r²SCAN run on TiMnCo4 (F-43m, cubic) (remark: doubtful) finished: formation energy from the elements = -0.24 eV/atom